We ran r2SCAN on TlAu2PO4 [I-42m, tetragonal] and found that its directional harmonic mean hole mass ⟨1/mh*⟩⁻¹ is 1.104 m₀ and its 50th-percentile optical transition energy is 5.926 eV.
When RuCo4 [I4/m] is calculated with PET-OMat-S (machine-learned potential), the enthalpy of formation is 0.13 eV per atom.